{"formula": "Hf0.5Zr0.5O2 in the monoclinic P21/c structure, Ca content 3.12% of cation sites, oxygen-vacancy content 1.56% compensating and 1.56% uncompensated, per oxygen site", "case": "fully relaxed, single Zr16Hf15CaO62 SQS", "xc": "HSE06", "remark": "not checked against measurements", "calculated bandgap (counting any defect levels) [eV]": 2.54}
{"formula": "polar orthorhombic (Pca21) Hf0.5Zr0.5O2 with Ca on 6.25% of the cation sites and compensating vacancies on 3.12% of the O sites", "case": "ε = +2% (biaxial), (111) film, Hf15Zr15Ca2O62 SQS supercell, uniform P reversal, oxygen moving across the cation planes via a Pbcm structure", "xc": "HSE06 on r2SCAN+rVV10 geometries", "calculated bandgap (at the transition state) [eV]": 4.93}
{"formula": "bilayer of GaSe-type In2SSe (S-In-In-Se from the bottom) in AbbA CaaC stacking", "case": "stacking listed bottom to top, anions in uppercase", "xc": "HSE06 on r2SCAN+rVV10 geometries", "remark": "not checked against measurements", "calculated bandgap [eV]": 2.04}
{"formula": "polar orthorhombic (Pca21) Hf0.5Zr0.5O2 with Er on 6.25% of the cation sites and compensating vacancies on 1.56% of the O sites", "case": "Hf15Zr15Er2O63 SQS supercell, one configuration, matched to the polar phase's (111) plane at +2% biaxial strain, own lowest-energy orientation", "xc": "HSE06 on r2SCAN+rVV10 geometries", "remark": "not checked against measurements; 4f levels left out", "calculated bandgap (counting any defect levels) [eV]": 4.95}
{"formula": "tetragonal (P42/nmc) HfO2 with Ca on 6.25% of the cation sites and Ta on 12.5% of the cation sites", "case": "stress-free, one quasi-random Hf26Ta4Ca2O64 cell", "xc": "r2SCAN+rVV10", "remark": "not checked against measurements; the tetragonal cell is distorted, and is tetragonal only on average", "calculated bandgap (counting any defect levels) [eV]": 4.38}
{"formula": "polar Pca2₁ phase of ZrO2 doped with C on 1.56% of anion sites and compensated by vacancies on 1.56% of O sites", "case": "zero stress, Zr32CO62 supercell, homogeneous switching with the polar and spacer layers exchanging roles", "xc": "HSE06 on r2SCAN+rVV10 geometries", "calculated bandgap (at the transition state) [eV]": 3.68}
{"formula": "an α-In2Se3-type monolayer of GaInSeTe2 (Te-Ga-Se-In-Te from the bottom)", "case": "relaxed from a polar start, fourfold metal below and sixfold above", "xc": "HSE06 on r2SCAN+rVV10 geometries", "remark": "not checked against measurements", "calculated bandgap [eV]": 1.03}
{"formula": "polar orthorhombic (Pca21) HfO2 with Nd on 6.25% of the cation sites and compensating vacancies on 1.56% of the O sites", "case": "Hf30Nd2O63 SQS supercell, one configuration, matched to the polar phase's (111) plane at +2% biaxial strain, own lowest-energy orientation", "xc": "HSE06 on r2SCAN+rVV10 geometries", "remark": "not checked against measurements; 4f levels left out", "calculated bandgap (counting any defect levels) [eV]": 5.02}
{"formula": "antipolar o-Hf0.5Zr0.5O2 (Pbca) with 6.25% of cation sites occupied by Y and 6.25% by Ta", "case": "Hf14Zr14Y2Ta2O64 SQS supercell, one configuration, matched to the polar phase's (001) plane at +2% biaxial strain, own lowest-energy orientation", "xc": "HSE06 on r2SCAN+rVV10 geometries", "remark": "not checked against measurements", "calculated bandgap (counting any defect levels) [eV]": 5.22}
{"formula": "polar orthorhombic (Pca21) Hf0.5Zr0.5O2 with Ta on 12.5% of the cation sites and N on 6.25% of the anion sites", "case": "no applied stress, Hf14Zr14Ta4O60N4 quasirandom supercell (one configuration), homogeneous reversal via polar-spacer layer interchange", "xc": "HSE06 on r2SCAN+rVV10 geometries", "remark": "another path to the same state is lower", "calculated bandgap (at the transition state) [eV]": 4.52}
{"formula": "periodic (001) heterostructure of alternating BaTiO3 and BaSnO3 perovskite layers", "case": "1/1 superlattice, fully relaxed, space group Amm2", "xc": "HSE06 on r2SCAN+rVV10 geometries", "remark": "not checked against measurements", "calculated bandgap [eV]": 3.90}
{"formula": "antipolar orthorhombic (Pbca) ZrO2 doped with 12.5 cat.% Ga, charge-compensated by oxygen vacancies on 3.12% of the O sites", "case": "Zr28Ga4O62 SQS supercell, one configuration, matched to the polar phase's (111) plane at 0% biaxial strain, own lowest-energy orientation", "xc": "PBEsol", "remark": "not checked against measurements", "calculated bandgap (counting any defect levels) [eV]": 3.65}
{"formula": "ZrSe2-supported SnSSe layer (Se-Sn-S bottom to top) in AbC AbC registry", "case": "sites labeled bottom to top, uppercase for anions and lowercase for cations, strained to the same lattice parameter", "xc": "r2SCAN+rVV10", "remark": "not checked against measurements", "calculated bandgap [eV]": 0.66}
{"formula": "polar orthorhombic (Pca21) HfO2 with Gd on 6.25% of the cation sites and compensating vacancies on 1.56% of the O sites", "case": "ε = +2% (biaxial), (111) film, Hf30Gd2O63 SQS supercell, uniform P reversal along the tetragonal-mediated path", "xc": "HSE06 on r2SCAN+rVV10 geometries", "remark": "the tetragonal structure is no minimum here, so the path may pass by others; 4f levels left out", "calculated bandgap (at the transition state) [eV]": 5.15}
{"formula": "α-In2Se3-type In2S3 bilayer with AcBbA BcCaB stacking and the fourfold-coordinated cations of both layers next to the interface", "case": "1 GPa out-of-plane compression, bottom-to-top site notation, anions capitalized", "xc": "HSE06 on r2SCAN+rVV10 geometries", "remark": "not checked against measurements; a layer's own planes slip at some shifts, so it may keep its form only by symmetry", "calculated bandgap [eV]": 1.84}
{"formula": "bilayer of SnSSe (S-Sn-Se from the bottom) in AbC AbC stacking", "case": "stacking listed bottom to top, anions in uppercase", "xc": "r2SCAN+rVV10", "remark": "not checked against measurements", "calculated bandgap [eV]": 1.09}
{"formula": "beryllium and germanium co-doped AlN, rocksalt phase, at 8.33% and 8.33% of the cation sites, respectively", "case": "fully relaxed, single Al40Be4Ge4N48 SQS", "xc": "HSE06 on r2SCAN+rVV10 geometries", "remark": "this method missed its lab check", "calculated bandgap (counting any defect levels) [eV]": 4.28}
{"formula": "bilayer of MoSiGeN4 (N-Si-N-Mo-N-Ge-N from the bottom) on MoSiGeN4 (N-Ge-N-Mo-N-Si-N from the bottom) in AbBcBbA CbBaBbC stacking", "case": "stacking listed bottom to top, anions in uppercase", "xc": "LDA", "remark": "not checked against measurements", "calculated bandgap [eV]": 1.32}
{"formula": "polar orthorhombic (Pca21) HfO2 with Sc on 3.12% of the cation sites and H on 1.56% of the anion sites", "case": "stress-free, one Hf31ScO63H SQS, homogeneous ferroelectric reversal, oxygen shifting across the cation planes via the Pbcm phase", "xc": "HSE06 on r2SCAN+rVV10 geometries", "calculated bandgap (at the transition state) [eV]": 5.91}
{"formula": "Hf0.75Zr0.25O2:Ge (Pca2₁, Ge on 6.25% of cation sites)", "case": "fully relaxed, single Hf23Zr7Ge2O64 SQS", "xc": "PBEsol", "remark": "not checked against measurements", "calculated bandgap (counting any defect levels) [eV]": 3.76}
{"formula": "ZrO2:Ti (Pca2₁, Ti on 12.5% of cation sites)", "case": "Zr28Ti4O64 SQS supercell, one configuration, matched to the polar phase's (111) plane at +2% biaxial strain, own lowest-energy orientation", "xc": "r²SCAN", "remark": "not checked against measurements; the best-oriented polar phase is strongly distorted", "calculated bandgap (counting any defect levels) [eV]": 3.57}
{"formula": "Be/Si co-substituted wurtzite GaN with cation-site fractions of 8.33% Be and 8.33% Si", "case": "fully relaxed, single Ga40Be4Si4N48 SQS", "xc": "HSE06 on r2SCAN+rVV10 geometries", "remark": "this method missed its lab check", "calculated bandgap (counting any defect levels) [eV]": 3.33}
{"formula": "Hf0.5Zr0.5O2 (polar orthorhombic, No. 29) doped with Ba and W on 6.25% and 6.25% of the cation sites respectively", "case": "stress-free, one Hf14Zr14Ba2W2O64 SQS, homogeneous ferroelectric reversal, oxygen shifting across the cation planes via the Pbcm phase", "xc": "HSE06 on r2SCAN+rVV10 geometries", "calculated bandgap (at the transition state) [eV]": 3.64}
{"formula": "ZrO2 (polar orthorhombic, No. 29) doped with La and Ta on 6.25% and 6.25% of the cation sites respectively", "case": "ε = -2% (biaxial), (001) film, Zr28La2Ta2O64 SQS supercell, uniform P reversal along the tetragonal-mediated path", "xc": "HSE06 on r2SCAN+rVV10 geometries", "calculated bandgap (at the transition state) [eV]": 5.36}